## InGaZnO4 in the amorphous state, O atom (neighbours Ga at 1.89 Å (which has 5 O), Zn at 2.11 Å (5 O), In at 2.14 Å (5 O), In at 2.29 Å (5 O); 2.58 Å from the defect) at an O vacancy holding one H (charge +1; as H on metal; the missing O was bonded to 3 In and 1 Zn; nearest metals Zn at 1.8 Å, In at 2.2 Å, In at 2.3 Å, In at 2.5 Å and Zn at 3.0 Å)
DFT (r2SCAN) results
remark: such values missed their lab check; a learned potential made the glass
¹⁷O quadrupole coupling C_Q (eQV_zz/h): 4.00 MHz
electric-field-gradient (EFG) asymmetry η: 0.43